DFT results

* amorphous In-Ga oxide (In:Ga = 1:5), O atom (bonded to 3 Ga; to 2 Ga without the defect; 3.98 Å from the defect) at an O vacancy holding two H (charge +2; as one H on metal and a hydroxyl; the missing O was bonded to 1 In and 2 Ga; nearest metals Ga at 1.8 Å, Ga at 1.9 Å, In at 2.5 Å, Ga at 3.2 Å and Ga at 3.6 Å): DFT (r2SCAN) (remark: such values missed their lab check; a learned potential made the glass) nuclear quadrupole coupling constant C_Q of ¹⁷O 5.67 MHz, quadrupolar asymmetry parameter η_Q 0.13
* perovskite CaTiO3 with 1 Ba for Ca and 1 Hf for Ti in 8 formula units, one quasi-random cell, stress-free, space group P1, pseudocubic axes a ≤ b ≤ c: PBEsol on r2SCAN+rVV10 geometries (remark: not checked against measurements) a-axis Born effective charge averaged over the O atoms -3.02 e, average Born effective charge of O along the b axis -2.88 e, mean cc component of the Born effective charge tensor of O -2.80 e
* (0001) face of beta-Si₃N₄ carrying 6.0 OH and 6.0 NH groups per square nanometer, etch step (*N)2(*NH)Si(OH) + HF(g) + NH3(g) → (*N)2(*NH)SiF + H2O(g) + NH3(g) (HF replacing OH, with NH3 as the proton's relay), cell area 1.50 nm²: RPBE//r2SCAN+rVV10 (remark: r2SCAN+rVV10 missed its lab check on barriers; a higher saddle may lie on the way; a lower path may exist; a proton is already shared or passed in the adsorbed state; the saddle covers only a later part of the step; the surface is metastable, as it has a lower form) reaction barrier measured from the adsorbed initial state 1.56 eV
* amorphous In-Ga-Zn oxide (In:Ga:Zn = 1:3:2), O atom (bonded to 1 In and 2 Ga; 2.70 Å from the defect) at an O vacancy (charge 0; the missing O was bonded to 3 Ga; nearest metals Ga at 1.6 Å, Ga at 2.5 Å, Zn at 2.6 Å, Ga at 2.6 Å and Ga at 3.3 Å): DFT (r2SCAN) (remark: not checked against measurements; a learned potential made the glass; with the core hole its sign may differ) initial-state contribution to the O 1s binding energy shift from the average over O atoms in the defect-free film 0.44 eV, initial-state chemical shift of the O 1s XPS binding energy from the same atom's defect-free value 0.07 eV